trigonal MoSiC2 in #156, (10-10) biaxial strain, ε = +2.4% / LDA / lattice constant c 11.18 Å / density 5.364 g/cm³ / mean distance to the nearest neighbour 1.914 Å / shortest distance from C to its first shell of neighbours 1.864 Å / longest distance from C to its first shell of neighbours 2.132 Å / strain normal to the (10-10) plane -1.910 %
orthorhombic Eu3GeSi in #65 / PBE+U / net moment 4.5 μB/atom